Calculated properties

## Heusler AlCrFe2
r2SCAN, with independent particles results
248 nm k value of the film: 2.29
248 nm refractive index (RI) of the film: 1.61

## MoO6Si2 (C2/c)
r2SCAN+U results
largest atomic magnetic moment: 1.09 Bohr magnetons
saturation magnetisation μ_0M_s: 0.21 T
magnetic energy difference ΔE = E_other − EFM (lowest-energy other order): 1 meV per magnetic atom

## AsLa3S6 (Cmc21)
AMSET (on r2SCAN's bands) results
photodiode electron mobility μn: 4.8 cm² V⁻¹ s⁻¹
μh (photodiode): 7.4 cm² V⁻¹ s⁻¹

## Mg2Cd3TeS4 (I-4m2)
Boltzmann equation in r2SCAN results
proportion of κL due to wave-like phonon tunnelling at 300 K (Boltzmann equation, r2SCAN): 2.29 %
κph anisotropy ratio (max/min, 300 K, r2SCAN-BTE): 2.56
minimum principal component of κph(300 K) from the BTE at the r²SCAN level: 2.15 W/(m K)
average phonon linewidth-to-frequency ratio at 300 K from the Boltzmann transport equation with r2SCAN: 1.78 %
BTE-calculated mean phonon thermal conductivity κph at 300 K using the r²SCAN functional: 4.38 W/(m K)
r2SCAN orientationally averaged lattice thermal conductivity κ_lat for 20 nm grains at 300 K: 1.67 W/(m K)

## LiLaNdSbO6 (P-1), (011) surface
r²SCAN results
surface energy: 1.01 J/m²

## MgTe3Zn2 (Imm2)
r2SCAN+rVV10 results
net magnetization: 0.00 μ_B/atom

## CaAg10Al2 (Fmmm)
r²SCAN results
ρ(300 K) for 8 nm × 8 nm wire (r2SCAN, SOC-corrected where applicable): 24.6 μΩ cm
Drude momentum relaxation time of electrons at 300 K in r2SCAN, with any spin-orbit coupling correction included: 15.9 fs
ρph(77 K) from Ziman's formula (r2SCAN, with any SOC correction): 2.05 μΩ cm
r²SCAN intraband plasma frequency with spin-orbit coupling correction, if any: 5.38 eV
temperature coefficient of the phonon-limited resistivity at 300 K (r2SCAN, with any spin-orbit correction): 0.352 % per K
ratio of worst-direction to best-direction resistivity in r2SCAN, after any SOC correction: 1.15

## LiI (P63mc), (10-10) surface
r2SCAN+rVV10 results
VBM depth below vacuum: 6.80 eV
measured: LiI (Fm-3m): ionisation energy 7.3 eV (photoemission threshold)

## chalcopyrite GeP2Zn (I-42d), temperature: 600
HSE06 results
lattice thermal conductivity along the most conductive direction at 600 K from the Boltzmann transport equation with HSE06: 18.71 W/(m K)
Tr(κL)/3 of the isotope-pure crystal at 600 K from the phonon Boltzmann equation with HSE06: 18.67 W/(m K)
fractional four-phonon scattering rate Γ4/Γ_tot of heat-carrying phonons at 600 K from the HSE06 Boltzmann transport equation (BTE): 16.3 %
phonon mean free path at 50% cumulative lattice thermal conductivity at 600 K (BTE, HSE06): 217.9 nm
κ_lat (a axis, 600 K, HSE06 BTE): 17.77 W/(m K)
κph,b (600 K, HSE06 BTE): 17.77 W/(m K)

## InTe3Y (Ama2)
HSE06 results
calculated minimum direct band gap: 1.58 eV

## ilmenite-type MgSnO3 (R-3)
HSE06 results
calculated bandgap energy: 4.59 eV
measured: MgSnO3 (phase not stated): optical gap 3.38 eV (film, direct allowed, spray-deposited from 1:1 Mg:Sn solution, annealed at 500 C, Tauc plot)

## Se6SiSn4 (Cc)
DD-r2SCANH with spin-orbit coupling results
DD-r²SCANH direct–fundamental gap difference Eg,dir − Eg: 0.16 eV

## stannite-type Cu2GeSe4Zn
r²SCAN results
remark: without scattering by electrons
κL along a at 300 K (BTE, r2SCAN): 7.28 W/(m K)
b-axis lattice thermal conductivity at 300 K from the Boltzmann transport equation with r2SCAN: 7.28 W/(m K)
lattice thermal conductivity along the c axis at 300 K (BTE, r2SCAN): 6.33 W/(m K)
κL (avg., isotopically pure, 300 K, r2SCAN-BTE): 7.05 W/(m K)
maximum directional lattice thermal conductivity at 300 K from the Boltzmann transport equation with r2SCAN: 7.28 W/(m K)
measured: Cu2GeSe4Zn (phase not stated): thermal conductivity 3.21 W/(m K) (300 K)

## double perovskite Ca2O6SbSc
r²SCAN results
calculated minimum direct band gap: 4.80 eV

## Li4Ni3O16Sb2Ti3 (Cm)
r2SCAN+U results
MFP above which phonons contribute half of κL at 300 K from the Boltzmann transport equation with r²SCAN+U: 49.8 nm
four-phonon contribution to the total scattering rate of heat-carrying phonons at 300 K (BTE, r2SCAN+U): 13.8 %
proportion of r2SCAN+U κ_lat remaining with grain-boundary scattering in 50 nm grains at 300 K: 55.9 %

## Ir2Ru (P-3m1)
the Boltzmann equation for a metal (on r2SCAN's electron-phonon coupling, with PBEsol's spin-orbit correction) results
electronic mean free path ℓ at T = 300 K from r²SCAN, with any spin–orbit coupling correction included: 5.9 nm
ρph(300 K): 8.26 μΩ cm
ρ(300 K) for 8 nm × 8 nm wire (r2SCAN, SOC-corrected where applicable): 11.3 μΩ cm
Drude momentum relaxation time of electrons at 300 K in r2SCAN, with any spin-orbit coupling correction included: 7.2 fs
ratio of worst-direction to best-direction resistivity in r2SCAN, after any SOC correction: 1.42
r2SCAN electron-phonon resistivity at 300 K in the lowest-resistivity direction, including any SOC correction: 7.45 μΩ cm

## PdTe2 (P-3m1)
r2SCAN+rVV10 results
current spin polarisation (positive for majority spin): 0.00 %
√⟨v_F²⟩: 7.84 10⁵ m/s
lowest plasma frequency ωp along any direction: 5.17 eV
ρλ figure of merit: 13.7 10⁻¹⁶ Ω m²
(ρλ)_min (best transport axis): 13.0 10⁻¹⁶ Ω m²
ρλ along the worst axis: 15.2 10⁻¹⁶ Ω m²

## BiNiIO6 (P-31c)
r²SCAN results
compression modulus: 140 GPa

## CaCuO7V2 (P2/c)
r2SCAN+U results
enthalpy of formation: -2.35 eV/atom

## ErLa3O6 (R-3)
HSE06 results
remark: 4f levels left out
calculated bandgap energy: 5.40 eV

## CuGaTe4Zn2 (I-42m), temperature: 300
Boltzmann equation in the hybrid HSE06 results
orientationally averaged κph at T = 300 K from the BTE with HSE06 force constants: 10.62 W/(m K)
smallest eigenvalue of κ_lat (HSE06, phonon BTE, T = 300 K): 10.44 W/(m K)
ratio of κL along the most conductive direction to that along the least conductive at 300 K (Boltzmann transport, HSE06): 1.05
average fractional linewidth Γ/ω at T = 300 K from the HSE06 phonon BTE: 1.10 %
coherence (tunnelling) conductivity normalised to total κL at 300 K (HSE06 + BTE): 1.00 %

## CoNiU (Imma)
r²SCAN results
enthalpy of formation: -0.14 eV/atom

## Rh3Zn4 (R-3)
r²SCAN results
enthalpy of formation: -0.45 eV/atom

## LiCuAl2Te4 (I-4)
AMSET without the carriers' screening of phonons (r2SCAN's bands fitted to HSE06's, with spin-orbit coupling) results
hole mobility at 300 K (AMSET): 109 cm² V⁻¹ s⁻¹
maximum p-type power factor at 300 K from AMSET: 9.4 μW/(cm K²)
p-type Seebeck coefficient S (10¹⁹ cm⁻³, 300 K, AMSET): 264 μV/K
ZT_max (p-type, T = 300 K, κph assumed): 0.21
second-best-axis μp at 300 K computed with AMSET: 96 cm² V⁻¹ s⁻¹
polar optical phonon scattering rate of holes in the pure crystal at 300 K: 25.6 per ps